crystal	symmetry	case	functional	remark	result
GaInO4Zn	P2/m	Sb_Ga, cation-ordered supercell, global-minimum configuration found per charge state	HSE06	not checked against measurements	relaxation volume (charge 0) 13.0 Å³; slope of the formation energy with tensile biaxial strain in the (001) plane (charge 0) -73 meV/%; slope of the formation energy with tensile strain under uniaxial stress along [100] (charge 0) 38 meV/%
clean Si(111)-2×2 with adatoms	-	band of the symmetric B-H stretch of BH3 bonded to Si (one mode per cell) at the reacting site after the step B2H6(g) → BH3* + BH3(g) (at an adatom and the nearest rest atom (bare Si and bare Si)), 1.5 nm² surface cell	rev-vdW-DF2	not checked against measurements; the product may have lower forms	infrared intensity (per cell, field normal to the surface) 16 km/mol
oxygen vacancy near the Si4O5N2/Si(001) interface	-	site in the amorphous Si4O5N2 film, 4.3 Å off interface 1, CN = 2 (Si)	HSE06	one site in one model; one charge is only metastable; this method missed its lab check	transition level above valence band of Si (+2/+1) -0.11 eV; transition level below conduction band of Si (+2/+1) 1.24 eV; transition level above valence band of amorphous Si4O5N2 (+2/+1) 2.25 eV; transition level below conduction band of amorphous Si4O5N2 (+2/+1) 3.75 eV; transition level above valence band of Si (+2/0) -1.16 eV; transition level below conduction band of Si (+2/0) 2.29 eV
scission of surface-bound Co(CO)(NO) into surface-bound Co(NO) and CO on the Co/Si termination of CoSi2(110)	-	-	r2SCAN+rVV10//rev-vdW-DF2	this method puts whole depositions too far uphill	reaction energy (each species adsorbed separately) -0.67 eV
a-SiOC with 9% C and no H, with a single Al interstitial	-	charge q = +3, EF − E_VBM = Eg/2, mean of the per-cell minimum-energy sites	r2SCAN+rVV10 on r2SCAN geometries	not checked against measurements; the glass is a bond-switching model	solution energy (against bulk Al) 3.00 eV; solution energy (against a free Al atom) -0.74 eV
the reaction Ru(PF3)* → Ru* + PF3* on Ru(0001) precovered with 5.9 CO per nm²	-	1.02 nm² cell	RPBE//rev-vdW-DF2	the clean surface's value is doubtful	energy of the transition state less that on the clean surface, both relative to the gas 0.85 eV
3C-CSi	-	Ni_Si, net magnetization 0 μB (q = +2), 1 μB (q = +1)	DD-r2SCAN	such barriers missed their lab check, and real ones can be far lower	classical capture barrier from the configuration-coordinate curves (hole capture at charge +1) 0.00 eV; Marcus capture barrier (hole capture at charge +1) 0.00 eV
single Ir adatom at a B-type step on Ir(111) with Ag in every other edge site	-	-	transition-state theory on r2SCAN+rVV10	this method missed its lab check on barriers; the adatom is metastable, as it's lower once it enters or rearranges the surface; the added element's arrangement is assumed	rate per path of hopping on the terrace (25 °C) 8500 s⁻¹; rate per path of hopping on the terrace (100 °C) 430000 s⁻¹; rate per path of hopping on the terrace (250 °C) 3.7e+07 s⁻¹; rate per path of hopping on the terrace (400 °C) 4.4e+08 s⁻¹
HfCl4/β-Ga2O3(010) adsorption system, bare surface	-	coverage 0.73 per nm², reacted: split into HfCl3 (on Ga and O) and Cl (on Ga), 1 Hf-Cl bond opened	ωB97M-V//r2SCAN+rVV10	not checked against measurements; the surface is metastable, as it has a lower form; other products may be lower	reactive adsorption energy from the gas (negative if exothermic) -4.57 eV
the gas-phase dissociative electron attachment e⁻ + ZrCl3(NSi2H6) → ZrCl2(NSi2H6) + Cl⁻	-	-	PBE0-D3(BJ)//ωB97X-D3(BJ)	not checked against measurements	thermochemical threshold energy at 0 K 1.43 eV
gas-phase ligand exchange Rh(hfac)(CO)2 + Al(CH3)3 → Rh(CH3)(CO)2 + Al(hfac)(CH3)2	-	hfac: hexafluoroacetylacetonate	PBE0-D3(BJ)//ωB97X-D3(BJ)	not checked against measurements	reaction enthalpy at 298 K -36.3 kJ/mol
the coincidence interface of Cu(111) with C-terminated 3C-SiC(-1-1-1)	-	matched at 13:9 surface cells, rotated by 13.9°, SiC strained by -1.4% and -1.4%	r2SCAN	an idealized interface	shortest Cu-C distance across the interface 1.98 Å; shortest Cu-Si distance across the interface 2.51 Å
reaction Ti(N(CH3)2)Cp(NH)* → Ti(N(CH3)2)(Cp)* + NH* on N/Ti-terminated TiN(100)	-	-	harmonic transition-state theory on rev-vdW-DF2	this method missed its lab check on barriers	log10 of the forward rate constant in s⁻¹ (200 °C) -12.2; log10 of the forward rate constant in s⁻¹ (300 °C) -7.7; log10 of the forward rate constant in s⁻¹ (400 °C) -4.5; log10 of the backward rate constant in s⁻¹ (300 °C, per site at unit coverages) 8.4
gaseous CS2	-	name: carbon disulfide	ωB97X-D3(BJ)	-	Hirshfeld charge on the C atom -0.01 e; Hirshfeld charge on each S atom 0.01 e
amorphous 2:1:2 indium-gallium-zinc oxide	-	Ga atom (bonded to 4 O; 4.00 Å from the defect) at interstitial H (charge +1; as a hydroxyl; nearest metals Ga at 2.3 Å, Zn at 2.5 Å, In at 2.5 Å, Ga at 2.6 Å and Zn at 2.9 Å)	r2SCAN	not checked against measurements; a learned potential made the glass; without the cell's charged background, about 0.2 eV higher per unit of positive charge; with the core hole its sign may differ	initial-state Ga 1s binding-energy shift (relative to its element's mean in the defect-free film) -0.20 eV; initial-state Ga 1s binding-energy shift (relative to the same atom without the defect) 0.12 eV
freestanding HfO2 membrane with (-111) faces and 5 cation layers, derived from the monoclinic P21/c polymorph	-	double-sided H2O adsorption, 3 per side per 44 Å² cell	r2SCAN+rVV10	not checked against measurements	spacing between cation layers 1 and 2 (counted from the surface, mean of both faces) 3.131 Å; spacing between cation layers 2 and 3 (counted from the surface, mean of both faces) 3.142 Å
gaseous RuMeF	-	name: fluoro(methyl)ruthenium	ωB97M-V//ωB97X-D3(BJ)	-	electronic energy of the triplet relative to the quintet 0.28 eV
single gas-phase pair of neutral Br and Pd atoms	-	most stable electronic state found within the spin-unrestricted approach	scalar-relativistic r2SCAN	-	net number of unpaired spins (0.8 Å apart) 1; net number of unpaired spins (0.9 Å apart) 1; net number of unpaired spins (1 Å apart) 1; net number of unpaired spins (1.1 Å apart) 1; net number of unpaired spins (1.2 Å apart) 1; net number of unpaired spins (1.3 Å apart) 1
wurtzite GaN with 25% Mg and 25% Si on the cation sublattice	-	stress-free, Ga24Mg12Si12N48 SQS supercell, one configuration	PBEsol	not checked against measurements	static permittivity perpendicular to c (at fixed strain) 9.95; static permittivity along c (at fixed strain) 10.88
amorphous In-Zn mixed oxide with a molar In-to-Zn ratio of 1:1	-	O atom (bonded to 3 In and 1 Zn; 2.49 Å from the defect) at interstitial H (charge -1; as a hydroxyl; nearest metals Zn at 2.3 Å, In at 2.5 Å, In at 2.6 Å, In at 2.8 Å and In at 2.8 Å)	r2SCAN	such values missed their lab check; a learned potential made the glass; metals trap two of the electrons, and in HSE06 such forms are almost never as stable as charge +1; includes a lasting rearrangement of the glass	quadrupole coupling C_Q of ¹⁷O -1.54 MHz; field-gradient asymmetry η 0.66
amorphous SiO2 film surface with an areal OH density of 4.1/nm²	-	reaction O-H* + Ru(chd)(CO)3 → O-Ru(CO)3(chd·H)* (Ru(chd)(CO)3 = tricarbonyl(1,3-cyclohexadiene)ruthenium) at a full inhibitor layer of bis(dimethylamino)dimethylsilane (bound by SiMe2(NMe2)2 + H* → SiC4H12N* + C2H7N; 2.1 per nm²), less one molecule per cell,, surface cell area 1.45 nm²	ωB97M-V//r2SCAN+rVV10	not checked against measurements; one patch of a glass that a learned potential made; the reference layer relaxed to a lower form; the slab has a lower form	reaction energy (from the separated reactants to the adsorbed products) -0.27 eV
clean W(110) surface	-	inhibitor layer of butyl(dimethylamino)dimethylsilane (bound by SiMe2(nBu)(NMe2) → SiC8H20N* + ½ H2), surface cell area 1.48 nm²	optB88-vdW//r2SCAN+rVV10	r2SCAN+rVV10 missed its lab check on layers' densities and losses	saturation coverage (until sites run out or further molecules gain over 1.5 eV less than the first) 2.7 molecules per nm²
β-Si3N4(0001) with 6.0 NH2 and 6.0 NH per nm²	-	N atom (in C10H24MoN3; bonded to 2 C and Mo) of the adsorbed product of the step N-H* + Mo(NtBu)2(NMe2)2 → N-Mo(NtBu)2(NMe2)* + HNMe2, coverage 0.67 per nm²	r2SCAN on r2SCAN+rVV10 geometries	the product may have lower forms	Bader charge of N (ground state) -1.23 e; Bader charge of N (with the core hole, counting its charge) -1.17 e; adsorbate's gain of Bader electrons with the core hole (which overstates the charge transfer) 0.19
the reaction PF* → F* + P* on Si-terminated hexagonal MoSi2(10-11)	-	-	harmonic transition-state theory on RPBE//rev-vdW-DF2	-	log10 of the forward rate constant in s⁻¹ (200 °C) 7.5; log10 of the forward rate constant in s⁻¹ (300 °C) 8.4; log10 of the forward rate constant in s⁻¹ (400 °C) 9.1; log10 of the backward rate constant in s⁻¹ (300 °C, per site at unit coverages) -3.5
gas-phase dissociative electron attachment e⁻ + TiCl3(acac) → TiCl3 + acac⁻	-	acac: acetylacetonato	r2SCAN-D4//ωB97X-D3(BJ)	not checked against measurements	thermochemical threshold energy at 0 K 1.37 eV
the CsCl-type RuAl(110) / 7.9 S atoms per nm² / CsCl-type RuAl(110) junction	-	listed from the bottom up, close-packed rows parallel	LAK + Landauer transport	the same calculation in r2SCAN missed its lab check on sharp joins of pure metals; an idealized interface	specific resistance 3.11 fΩ m²; mean electron reflection probability 80.8 %; Landauer conductance per area 0.2597 ×10¹⁵ S/m²
stepped Mo(110) surface with a single Mg adatom at a close-packed step	-	-	r2SCAN+rVV10	this method missed its lab check on metal adatoms; the slab's magnetism may be an artefact	adsorption energy at the step's foot, from the free atom (negative if bound) -2.878 eV
amorphous 3:1:1 indium-gallium-zinc oxide	-	O atom (bonded to 2 In and 1 Zn; 3.29 Å from the defect) at an O vacancy holding one H (charge +1; as H on metal; the missing O was bonded to 1 In and 3 Zn; nearest metals Zn at 2.0 Å, Zn at 2.1 Å, Zn at 2.4 Å, In at 2.5 Å and In at 3.0 Å)	r2SCAN	not checked against measurements; a learned potential made the glass; without the cell's charged background, about 0.2 eV higher per unit of positive charge; with the core hole its sign may differ	initial-state O 1s binding-energy shift (relative to its element's mean in the defect-free film) 0.11 eV; initial-state O 1s binding-energy shift (relative to the same atom without the defect) 0.29 eV
GeS2 glass	-	reaction S-S + HF → S-F + H-S of one molecule with one S-S bond, at one 2.02 Å bond picked for a low product and as typical, with the attacked S bonded to 1 S and 1 Ge, and the leaving S to 1 S and 1 Ge at an angle of 105° to the bond	PBE0-D3(BJ) on r2SCAN+rVV10 geometries	the same calculation in r2SCAN+rVV10 missed its lab check on reaction energies; a learned potential made the glass	reaction energy (from the free gas and the empty glass, negative if favourable) 1.01 eV
substitutional Cl on one Si site 4.4 Å below the Si-terminated C54-TiSi2(111) surface	-	a < b < c setting	BEEF-vdW on rescaled rev-vdW-DF2 geometries	the same calculation in rev-vdW-DF2 missed its lab check on pure metals; the clean surface is partly reconstructed	substitution energy (Cl taken from gaseous HCl minus ½ H2, Si returned to solid Si) 2.40 eV
single Ne atom interacting with a perfect free-standing monolayer of 1H-WS2	-	-	transition-state theory on r2SCAN+rVV10	not checked against measurements; rough, by a factor of ten or more; no tunnelling	log10 of the rate of crossing the barrier through the sheet in s⁻¹ (per opening, from the gas at 1 bar, 25 °C) -145.3; log10 of the prefactor for crossing the barrier through the sheet in s⁻¹ (per opening, from the gas at 1 bar, 25 °C) 5.3; log10 of the rate of crossing the barrier through the sheet in s⁻¹ (per opening, from the gas at 1 bar, 400 °C) -61.1; log10 of the prefactor for crossing the barrier through the sheet in s⁻¹ (per opening, from the gas at 1 bar, 400 °C) 5.6
hydroxylated m-ZrO2(-111) slab carrying 4.5 bridging OH per nm²	-	reaction O-[C3H9Si]* + MoO2Cl2 → O-MoO2Cl* + [C3H9Si]Cl at a full inhibitor layer of (dimethylamino)trimethylsilane (bound by SiMe3(NMe2) + H* → SiC3H9* + C2H7N; 3.0 per nm²), less one molecule per cell,, in-plane cell area 1.33 nm², pressure of the gas 10 Pa	transition-state theory on ωB97M-V//r2SCAN+rVV10	not checked against measurements; with estimated vibrations	log10 of the net rate per site in s⁻¹, ignoring competing reactions (250 °C) -0.2; log10 of the net rate per site in s⁻¹, ignoring competing reactions (400 °C) 2.1; log10 of the net rate per site in s⁻¹, ignoring competing reactions (550 °C) 1.6